At the HSE06 ΔSCF on r2SCAN geometries level, an O atom (of a hydroxyl; neighbours In at 2.15 Å (which has 6 O), In at 2.25 Å (6 O), In at 2.51 Å (6 O); H at 0.991 Å; 0.99 Å from the defect) at interstitial H (charge +1; as a hydroxyl; nearest metals In at 2.5 Å, In at 2.7 Å, Ga at 2.7 Å, Ga at 2.9 Å and In at 3.1 Å) in amorphous InGaZnO4 (remark: a learned potential made the glass; without the cell's charged background, about 0.2 eV higher per unit of positive charge) shows an O 1s binding energy relative to the average for oxygen in the defect-free film of 1.46 eV.